Calculated properties

Compound & Space group & Functional & Maximum on-site magnetic moment [μ_B] & Saturation magnetization [T] & abs((N_↑ − N_↓)/(N_↑ + N_↓)) at EF [%] & Energy by which FM order is favored over the best competing order [meV per magnetic atom] \\
\hline
Mn₂CuBi₂ intermetallic & No. 187 & r2SCAN meta-GGA & 4.13 & 0.88 & 5 & 99.4 \\